Na₂S₄SiZn in Pc, lattice fixed to that of Ag₂ZnSiS₄ by r²SCAN (remark: doubtful) => harmonic average of the effective mass of holes over crystal directions 2.745 m0
W6Ni7 in R-3m, +1.5% biaxial strain in the (0001) plane by WC => average DOS within approximately ±0.4 eV of the Fermi level 1.118 states/eV per atom